Simulation summary

Compound & Space group & System & Theory & Remark & Isotropic ¹¹B hyperfine coupling a [MHz] & Axial ¹¹B hyperfine coupling b (A∥ = a + 2b) [MHz] \\
\hline
BN & No. 216 & beryllium-vacancy pair (Be$_{B}$–v$_{N}$), charge +1, spin 1/2, about C3v symmetry, nucleus: B with 4 N at 1.55 to 1.61 Å, 2.4 Å from the atom with the most spin, mean of 3 alike & HSE & in a test radical the isotropic part was over 25% off the all-electron value & 4.09 & 0.82 \\